{"formula": "Bi2Sn2Te5", "sg": "P-3m1", "xc": "r2SCAN+rVV10", "average on-site harmonic force constant for bismuth [N/m]": 67, "average on-site harmonic force constant for tin [N/m]": 45, "average on-site harmonic force constant for tellurium [N/m]": 63}
{"formula": "Cu2Si2As3P", "sg": "C2, #5", "xc": "r2SCAN meta-GGA", "average on-site harmonic force constant for copper [N/m]": 114, "average on-site harmonic force constant for silicon [N/m]": 185, "average on-site harmonic force constant for arsenic [N/m]": 160, "average on-site harmonic force constant for phosphorus [N/m]": 184}
{"formula": "C2H3K2O5P", "sg": "P2_1/c, #14", "xc": "r2SCAN+rVV10", "average on-site harmonic force constant for potassium [N/m]": 45, "average on-site harmonic force constant for hydrogen [N/m]": 204, "average on-site harmonic force constant for carbon [N/m]": 801, "average on-site harmonic force constant for phosphorus [N/m]": 967, "average on-site harmonic force constant for oxygen [N/m]": 380}
{"formula": "Tb2OS2", "sg": "P2_1/c, #14", "xc": "r2SCAN meta-GGA", "average on-site harmonic force constant for terbium [N/m]": 173, "average on-site harmonic force constant for oxygen [N/m]": 170, "average on-site harmonic force constant for sulfur [N/m]": 111}
{"formula": "caesium aluminium hydride", "sg": "Pnma, #62", "xc": "r2SCAN meta-GGA", "average on-site harmonic force constant for cesium [N/m]": 24, "average on-site harmonic force constant for aluminum [N/m]": 277, "average on-site harmonic force constant for hydrogen [N/m]": 75}
{"formula": "barium ferroniobate", "sg": "Fm-3m, #225", "xc": "r2SCAN+U", "average on-site harmonic force constant for barium [N/m]": 122, "average on-site harmonic force constant for iron [N/m]": 189, "average on-site harmonic force constant for niobium [N/m]": 419, "average on-site harmonic force constant for oxygen [N/m]": 160}
{"formula": "alpha-trimagnesium dibismuthide", "sg": "P-3m1, #164", "xc": "r2SCAN+rVV10", "average on-site harmonic force constant for magnesium [N/m]": 51, "average on-site harmonic force constant for bismuth [N/m]": 81}
{"formula": "La2TeS2", "sg": "P-3m1", "xc": "r2SCAN+rVV10", "average on-site harmonic force constant for lanthanum [N/m]": 116, "average on-site harmonic force constant for tellurium [N/m]": 64, "average on-site harmonic force constant for sulfur [N/m]": 103}
{"formula": "Hf2N2S", "sg": "P-3m1, #164", "xc": "r2SCAN meta-GGA", "average on-site harmonic force constant for hafnium [N/m]": 307, "average on-site harmonic force constant for nitrogen [N/m]": 276, "average on-site harmonic force constant for sulfur [N/m]": 109}
{"formula": "La2GeI2", "sg": "P-3m1", "xc": "r2SCAN+rVV10", "average on-site harmonic force constant for lanthanum [N/m]": 98, "average on-site harmonic force constant for germanium [N/m]": 85, "average on-site harmonic force constant for iodine [N/m]": 45}
{"formula": "Mn2SiO4", "sg": "Pnma", "xc": "r2SCAN+U", "average on-site harmonic force constant for manganese [N/m]": 138, "average on-site harmonic force constant for silicon [N/m]": 709, "average on-site harmonic force constant for oxygen [N/m]": 263}
{"formula": "cubic trilithium bismuthide", "xc": "r2SCAN meta-GGA", "average on-site harmonic force constant for lithium [N/m]": 32, "average on-site harmonic force constant for bismuth [N/m]": 68}
{"formula": "K3VBr6", "sg": "R-3c, #167", "xc": "r2SCAN+U+rVV10", "average on-site harmonic force constant for potassium [N/m]": 29, "average on-site harmonic force constant for vanadium [N/m]": 151, "average on-site harmonic force constant for bromine [N/m]": 55}
{"formula": "SnGeS3", "sg": "P2_1/c, #14", "xc": "r2SCAN+rVV10", "average on-site harmonic force constant for tin [N/m]": 66, "average on-site harmonic force constant for germanium [N/m]": 257, "average on-site harmonic force constant for sulfur [N/m]": 130}
{"formula": "Sr4OF6", "sg": "P4_2/nmc, #137", "xc": "r2SCAN meta-GGA", "average on-site harmonic force constant for strontium [N/m]": 137, "average on-site harmonic force constant for oxygen [N/m]": 128, "average on-site harmonic force constant for fluorine [N/m]": 70}
{"formula": "(H3O)CdCl3", "sg": "Pnma, #62", "xc": "r2SCAN+rVV10", "average on-site harmonic force constant for cadmium [N/m]": 89, "average on-site harmonic force constant for oxygen [N/m]": 665, "average on-site harmonic force constant for hydrogen [N/m]": 213, "average on-site harmonic force constant for chlorine [N/m]": 64}
{"formula": "Zr3Ni4Sb2As2", "sg": "I-42m, #121", "xc": "r2SCAN meta-GGA", "average on-site harmonic force constant for zirconium [N/m]": 204, "average on-site harmonic force constant for nickel [N/m]": 135, "average on-site harmonic force constant for antimony [N/m]": 193, "average on-site harmonic force constant for arsenic [N/m]": 128}
{"formula": "Fe15Ir", "sg": "Pm-3m, #221", "xc": "r2SCAN meta-GGA", "average on-site harmonic force constant for iron [N/m]": 168, "average on-site harmonic force constant for iridium [N/m]": 261}